Q: What does r2SCAN give for Cu$_4$PdNi$_4$ (space group I4/mmm, #139)?
A: The largest magnetic moment from the spin density integrated over an atomic sphere is 0.59 μB.

Q: What does r2SCAN give for Rh$_3$LaP (space group I4mm, #107)?
A: The real permittivity ε′ at 633 nm is 1.4 and the optical dielectric constant (imaginary part, 633 nm) is 22.